First-principles data

Y₂AgGa (P4/mmm, tetragonal), at 6 GPa by WC → mean density of states in a window of roughly ±0.2 eV centred on E_F 0.640 states/eV per atom, ⟨v_F⟩ 3.471 10⁵ m/s
MnRuCo₂Pb₂ (P3̄m1, trigonal) by revPBE → mean density of states in a window of roughly ±0.2 eV centred on E_F 0.552 states/eV per atom, near-E_F spin polarization 17.41 %, highest spin magnetic moment among all atomic sites 3.380 μB